Simulation summary

[r2SCAN+rVV10] monoclinic LiCaI₃ in P2₁/m: calculated minimum direct band gap = 4.09 eV, calculated band gap with SOC = 3.83 eV